DFT results

crystal  space group  theory  calculated E<sub>gap</sub> [eV]
Tl<sub>6</sub>SeCl<sub>4</sub>  P4/mnc  G0W0 with spin-orbit coupling  2.3